compound & space group & case & theory & remark & substitutional energy [eV] \\
\hline
NaAlSi & P4/nmm & Ga substituting for Al, 1 in 8 & PET-OMAD-S (machine-learned potential) & - & 0.2 \\
cinnabar-type CdTe & P3121 & antimony at the tellurium position, 1-in-12 replacement & GGA-PBE & doubtful & 1.3 \\
CrN4Ti3 & P4/mmm & sulfur at the nitrogen position (next to 1 Cr and 5 Ti), 1-in-16 replacement & GGA-PBEsol & - & 3.0 \\
CHf2N & P2/m & sulfur at the nitrogen position (site 1 of 2), 1-in-6 replacement & r²SCAN & doubtful & 2.5 \\
hexagonal Na3P & P63/mmc & Te substituting for P, 1 in 6 & rSCAN & doubtful: it includes the strain energy of another functional's geometry & -0.5 \\
B2 BrK & - & selenium at the bromine position, 1-in-16 replacement & LDA & doubtful: it includes the strain energy of another functional's geometry & 3.4 \\
NbO4Zr & P-4m2 & indium at the niobium position, -2.4% biaxial strain in the (001) plane, 1/4 doping & r²SCAN & doubtful: it includes the strain energy of another functional's geometry & 0.6 \\
Ni3Pd2Pt3Si4 & Pm & germanium at the silicon position (next to 2 Ni, 1 Pd and 4 Pt), 1-in-8 replacement & PET-OMAD-S (machine-learned potential) & - & 0.8 \\